Calculated properties

orthorhombic BiCa₂Na₃O₆ (Fddd), (010) facet, O-terminated, with Na₃Ca₂BiO₄ beneath by r2SCAN -> E − E_VBM of occupied surface states 0.69 eV, unoccupied surface-state position below the conduction band edge 0.31 eV, mean of the two principal surface stresses (tension positive) 1.2 N/m
monoclinic Ni₃O₈Zn₂ (C2/m), (100) facet, Zn-terminated, with 4 O beneath, from the bulk band edges by HSE06 -> conduction band minimum below the vacuum level 5.52 eV